Computed values

Within GGA-PBE, HfTi3Si2Ge2 (No. 69) is found to have a density of states within about 0.4 eV of the Fermi level of 0.633 states/eV per atom and an energy of mixing from Ti2SiGe and Hf2SiGe in the Pmmm structure of 16.97 meV/atom.

Within GGA-PBEsol, a Zn-on-In substitution in InAlPAs (No. 160) (1-in-7 replacement) is found to have a computed widest gap near the Fermi level of 1.250 eV and a computed gap between filled and empty levels of 0.000 eV.

Within MACE-MPA-0 (machine-learned potential), CoAgCuPd (No. 156) is found to have a bulk modulus of 104 GPa.

Neutral Li at an interstitial site in Ge2N2O (No. 36) (30 atoms per supercell, pure elements as reference) was studied in GGA-PBE, where its defect formation energy equals -0.82 eV.

Within AM05, TiPdSi2 (P21/m) is found to have a computed band gap of 0.00 eV.

Within rev-vdW-DF2, Sn2Ge6S3Se5 (No. 6) is found to have a mean electron mass of 0.26 m_e.

A N-on-C substitution (site 6 of 6) in GeSi5C6 (No. 156) (1-in-24 replacement) was studied in LDA, where its computed widest gap near the Fermi level equals 1.407 eV and its computed gap between filled and empty levels equals 0.000 eV.

Within PBE+D3(BJ), HfSn3Zr4S16 (C2/m) is found to have a volume of 22.3 Å³/atom.

Bi2GaSbTe6 (No. 8) was studied in r²SCAN, where its mean distance from Sb to its 6 nearest neighbours equals 3.158 Å and its mean distance from Ga to its 6 nearest neighbours equals 3.011 Å.

Within MACE-MPA-0 (machine-learned potential), neutral antisite Fe on the Co sublattice in Fe3Co2Ni (No. 123) (24 atoms per supercell, pure elements as reference) is found to have a defect formation energy of 0.08 eV.

Within r²SCAN, the defect stannite ZnIn2Se4(101) surface (No. 121) (5.1 Å thick film) is found to have an electron affinity of 4.80 eV.

the monoclinic HfO2(001) surface (5.2 Å thick film) was studied in r²SCAN (remark: doubtful: it includes the strain energy of another functional's geometry), where its surface energy equals 1.50 J/m2.

A Zn-on-Ga substitution (site 3 of 3) in Ga3Al3N5As (No. 8) (16.7% Zn-doped) was studied in GGA-PBE (remark: doubtful), where its density of states within about 0.4 eV of the Fermi level equals 0.024 states/eV per atom.

Within rVV10, a free-standing 2D crystal of PbSnSe2Te (No. 160) (layer count 1) is found to have a cleavage energy of 0.52 J/m2.

Within WC, a sheet of VCrCl6 (remark: doubtful: it includes the strain energy of another functional's geometry) is found to have an energy of mixing from CrCl3 and VCl3 as such sheets of 14.10 meV/atom.

Co2GeSi (No. 4) was studied in LDA (remark: doubtful: it includes the strain energy of another functional's geometry), where its energy of formation equals -0.53 eV/atom.

Within r2SCAN+D3(BJ), WSSe (Pm) is found to have a lattice constant a of 5.595 Å, a lattice constant b of 3.233 Å, a lattice constant c of 12.78 Å and a β of the conventional cell of 90.01 °.

Within AM05, CoFe (No. 11) is found to have a density of states within about 0.2 eV of the Fermi level of 0.934 states/eV per atom, a mean Fermi velocity of 3.167 10⁵ m/s, a spin polarisation near the Fermi level of -64.66 % and a largest spin moment on one atom of 2.549 μB. Experimentally, CoFe (Pm-3m) has an ordered moment of 2.9 μB (for Fe).

The (001) surface of orthorhombic SrSnO3 (Pnma) (11.6 Å film) was studied in GGA-PBE, where its surface energy equals 1.09 J/m2.

An As-on-S substitution (next to 2 Si) in SnSiS4 (No. 115) (1-in-16 replacement) was studied in PBE+D3(BJ), where its lattice constant a equals 3.545 Å, its lattice constant c equals 11.00 Å, its mean distance from the doped site to its 2 nearest neighbours equals 2.392 Å and its change in volume per atom equals 0.793 %.

The (010) surface of SnSi2Ge3 (Imm2) (12.1 Å film, hydrogen-capped) was studied in HSEsol, where its computed smallest direct gap equals 1.145 eV.

NaLaHfZrO6 (No. 82) was studied in GGA-PBE, where its mean electron mass equals 1.30 m_e.

the SiGe(001) surface (No. 51) (slab thickness 16.8 Å, H-passivated) was studied in vdW-DF2, where its ionization energy equals 5.01 eV.

Within LDA, cubic Ag2O is found to have a lattice constant a of 4.639 Å. Experimentally, it has a = 4.72 Å (cuprite).